DFT results

## Ag2 Ge1 Mg1 S4 [I-42m]
DFT (PBEsol) results
remark: without LO-TO splitting
highest-frequency Γ mode without LO–TO splitting: 363 cm-1

## Ga2 Hf2 La1 [I4/mmm]
PET-OMat-S (machine-learned potential) results
min. optical phonon freq. at Γ (imag. as negative): 64.25 cm-1